Simulation summary

crystal & space group & system & functional & remark & magnetic moment per atom [μ_B/atom] & experimental value \\
\hline
Co2B & I4/mcm, #140 & - & PBEsol & - & 0.6 & saturation moment per atom = 0.507 μB (printed per 3d atom) \\
Ni6Au3Zn2Cu & C2/m, #12 & - & PBEsol & - & 0.2 & - \\
Co8Al3C & P422, #89 & - & PBEsol+SOC & - & 0.7 & - \\
VOBr & Pmmn, #59 & - & LDA & - & 0.7 & - \\
IrCo7 & Fm-3m, #225 & at the lattice parameters of IrRh7 & PBEsol & - & 1.7 & - \\
Co3Si & Pm-3m, #221 & biaxially strained by +1.5% in the (111) plane & r2SCAN+SOC & doubtful: the run may have ended in a false, metastable or unconverged electronic or spin state & 0.9 & - \\
CrAu2Pd & P4/mmm, #123 & - & r2SCAN & - & 1.1 & - \\
NaTbO2 & I4_1/amd, #141 & biaxially strained by -1% in the (001) plane & HISS & - & 1.5 & - \\
SrTiF5 & C2/c, #15 & - & optPBE-vdW & - & 0.1 & - \\
Mn3Co4Ge & I4/mmm, #139 & - & HISS & - & 2.5 & - \\
L10 MnPd & P4/mmm, #123 & biaxially strained by +1% in the (001) plane & HSE06 & - & 0.0 & - \\
Cd2MnI5Cl & Cm & - & LDA+U & - & 0.6 & - \\
WVS2Se2 & P-6m2 & - & r2SCAN+D3(BJ) & - & 0.2 & - \\
Ca2ZrFeO6 & Fm-3m, #225 & - & MS-B86bl & - & 0.2 & - \\
Mn8SeTe7 & P3m1, #156 & - & HSE06 & not the ground state & 2.5 & - \\
Ag2Rh3Zn & P4/mmm, #123 & at the lattice parameters of Ag2Cu3Zn & LAK & - & 0.3 & - \\
Sr2CuI6 & C2/m & - & PBEsol & - & 0.1 & - \\
ZrTaFe2 & P4/mmm, #123 & - & r2SCAN & - & 0.3 & - \\
MnPtCu2 & I4/mmm, #139 & - & r2SCAN & - & 1.1 & - \\
GdGa3O6 & R3, #146 & -1.2% [0001] uniaxial strain & r2SCAN & - & 0.7 & - \\
VPSe & Immm, #71 & at the lattice parameters of NbPSe & BEEF-vdW & - & 0.1 & - \\
MoCo4Al3 & P4/mmm & - & PBEsol & - & 0.4 & - \\
CoVO3 & Cmcm, #63 & - & PBEsol+SOC & - & 0.7 & - \\
MoGaOI4 & C2 & - & LDA & - & 0.1 & - \\